First-principles data

r2SCAN+rVV10 predicts that monoclinic BaInGe₂S₆ (No. 15) has a modulus of elasticity in shear of 15.6 GPa, a modulus of elasticity in tension of 42.2 GPa, a Poisson ratio of 0.35, a ρ of 4.00 g/cm3, a bulk modulus of elasticity of 47.7 GPa and a Ranganathan–Ostoja-Starzewski anisotropy index of 1.3.
DFT-r2SCAN gives tetragonal CrMnRh₂ (No. 123) an imaginary part of the dielectric constant due to interband transitions at 3 eV of 25 and an imaginary part of the dielectric constant due to interband transitions at 5 eV of 6.7.
r2SCAN+rVV10 gives orthorhombic MgIn₂Br₃Cl (No. 71) a calculated direct gap Eg^dir of 2.81 eV.
DFT-r2SCAN gives orthorhombic ThOs₂B₂ (No. 70) a C44 of 43.6 GPa, a C55 of 93.3 GPa and a C66 of 42.2 GPa.
DFT-r2SCAN predicts that monoclinic TiW (No. 11) has a L* of 77, a CIELAB a* (+ red, − green) of 1, a b* value of 0.00 and a chroma (C*ab) of 1.
DFT-r2SCAN predicts that Sc6GeP2Te3 (C2/m) has an average imaginary part of the interband relative permittivity (800–2500 nm) of 5.6.
r2SCAN shifted to the HSE06 gap predicts that trigonal LaHfSbO₆ (No. 149) has a long-wavelength index of refraction of 1.90, a high-frequency dielectric constant of 3.62, a n at 589 nm of 1.93, an optical birefringence (λ → ∞) of 0.060, a Δn at 589 nm of 0.064 and a V-number of 44.
r2SCAN+U predicts that triclinic ZnIn₂VO₆ (No. 1) has a me* of 2.90 m₀.
DFT-r2SCAN gives tetragonal Mn₂FeIr (No. 119) an electric field gradient (EFG) Vzz at iron nuclei of -4.75 ×10²¹ V/m² and a quadrupole asymmetry parameter for iron of 0.00.
DFT-r2SCAN predicts that LaCu4Zn2 (I4/mmm) has a n(La 5d) per atom summed over filled states of 3.0, a centroid of the occupied La 5d PDOS (EF = 0) of -2.70 eV, a n(La 4f) per atom summed over filled states of 0.2, a centroid of the occupied La 4f PDOS (EF = 0) of -2.13 eV, a n(Cu 3d) per atom summed over filled states of 9.7 and a centroid of the occupied Cu 3d PDOS (EF = 0) of -3.19 eV.
r2SCAN+rVV10 predicts that EuAt2 (P-3m1) has a C11 of 26.0 GPa, a C12 of 6.7 GPa, a C13 of 7.9 GPa, a C33 of 19.5 GPa, a C44 of 6.3 GPa and a C14 of -3.1 GPa.
r2SCAN+rVV10 shifted to the HSE06 gap predicts that triclinic C₆H₁₀O₃N₂·H₂O (No. 1) has a long-wavelength index of refraction of 1.62, a high-frequency dielectric constant of 2.62, a n at 589 nm of 1.64, an optical birefringence (λ → ∞) of 0.216, a Δn at 589 nm of 0.232 and a V-number of 54.
DFT-r2SCAN gives monoclinic PdAuSn₄ (No. 14) an unscreened free-carrier plasma energy ħω_p of 4.74 eV, a minimum Drude plasma frequency over polarization directions of 4.18 eV, a lowest plasmon frequency of 11.77 eV, a −ε1/ε2 at 633 nm of 0.43, a solar absorptance at zero transmittance of 29 % and a luminous transmittance of a 10 nm thick film of 14 %.
r2SCAN+rVV10 predicts that orthorhombic K₂VAs₂ (No. 72) has a nearest-neighbour V–As distance of 2.41 Å and a nearest-neighbour K–As distance of 3.34 Å.
DFT-r2SCAN predicts that Ba4PdCu3 (Pmm2) has a spectral width of the indefinite-permittivity range of 0.00 eV and an average imaginary part of the interband relative permittivity (800–2500 nm) of 21.
DFT-r2SCAN gives trigonal Hf₂AuZn₆ (No. 164) a C11 of 179 GPa, a C12 of 81.6 GPa, a C13 of 104 GPa, a C33 of 127 GPa, a C44 of 27.6 GPa and a C14 of 16.4 GPa.